Calculated properties

Task: estimate the hybrid DFT (HSE06) result for TiAlV₂C₄ (C2/m).
Answer: D(E) averaged from about 0.2 eV below to about 0.2 eV above EF 0.212 states/eV per atom

Task: estimate the hybrid DFT (HSE06) result for a (110)-oriented surface of PdAgZn₂ (P4/mmm) (slab thickness = 8.0 Å) (remark: doubtful).
Answer: D(E) averaged from about 0.2 eV below to about 0.2 eV above EF 0.262 states/eV per atom

Task: estimate the r2SCAN+D3(BJ) result for a sheet of NbMo₂S₅Se (Cm) (1L).
Answer: D(E) averaged from about 0.2 eV below to about 0.2 eV above EF 0.311 states/eV per atom

Task: estimate the HISS result for a (110) film of Au₈Sb (approximately 13 Å thick, with Cu on the outermost Au sites).
Answer: D(E) averaged from about 0.2 eV below to about 0.2 eV above EF 0.264 states/eV per atom

Q: What does HSE12s+SOC give for a (100)-oriented surface of BaAu₂GaGe (P4/nmm) (slab thickness = 6.9 Å)?
A: The D(E) averaged from about 0.2 eV below to about 0.2 eV above EF is 0.530 states/eV per atom.

Task: estimate the DFT-PBEsol result for PdIn₂ (I4/mcm) (remark: doubtful).
Answer: D(E) averaged from about 0.2 eV below to about 0.2 eV above EF 0.367 states/eV per atom

Q: What does optPBE-vdW give for a (010)-oriented surface of LaN₂ (C2/c) (slab thickness = 8.2 Å)?
A: The D(E) averaged from about 0.2 eV below to about 0.2 eV above EF is 0.616 states/eV per atom.

Q: What does MS-B86bl give for V2Ru (Cmcm)?
A: The D(E) averaged from about 0.2 eV below to about 0.2 eV above EF is 0.644 states/eV per atom.

Q: What does r2SCAN+D3(BJ)-ATM give for Pd4AuSn (C2/m)?
A: The D(E) averaged from about 0.2 eV below to about 0.2 eV above EF is 0.376 states/eV per atom.

Task: estimate the DFT-PBEsol result for the (001) surface of MoCo5Pt6 (Immm) (17.0 Å film).
Answer: D(E) averaged from about 0.2 eV below to about 0.2 eV above EF 1.206 states/eV per atom, spin polarization near the Fermi level -58.59 % and maximum spin magnetic moment on a single atom 1.897 μ_B

Task: estimate the DFT-PBEsol result for the (100) surface of ZrRhPdAl (I-4m2) (8.3 Å film).
Answer: D(E) averaged from about 0.2 eV below to about 0.2 eV above EF 0.634 states/eV per atom

Task: estimate the DFT (LDA) result for a (110) film of ScZrPtPd (~9 Å thick).
Answer: D(E) averaged from about 0.2 eV below to about 0.2 eV above EF 0.949 states/eV per atom